First-principles data

Compound  Theory  Remark  Decadic logarithm of the forward rate coefficient in s⁻¹ at 200 °C  Decadic logarithm of the forward rate coefficient in s⁻¹ at 300 °C  Decadic logarithm of the forward rate coefficient in s⁻¹ at 400 °C  log10 of the reverse rate coefficient in s⁻¹ per surface site at 300 °C, for unit coverages of the reacting species
the reaction Ta(CH3)3Cl* → Ta(CH3)2Cl* + CH3* on Al-terminated Al3Ta(110)  harmonic transition-state theory on optB88-vdW//rev-vdW-DF2  the same calculation in rev-vdW-DF2 missed its lab check on barriers  7.9  8.9  9.7  8.5